{"compound": "reduced-density amorphous InGaZnO₄ (ρ = 5.24 g cm⁻³)", "system": "H atom (of a hydroxyl; nearest O at 0.982 and 1.92 Å; its O has Ga at 1.84 Å (which has 4 O), Zn at 2.00 Å (4 O)) at interstitial H (charge +1; as a hydroxyl; nearest metals Ga at 2.3 Å, Zn at 2.6 Å, Zn at 2.8 Å, Ga at 3.3 Å and In at 3.5 Å)", "method": "r2SCAN meta-GGA", "remark": "such values missed their lab check, which had only other elements; a learned potential made the glass", "quadrupole coupling C_Q of ²H [MHz]": 0.243, "field-gradient asymmetry η": 0.11}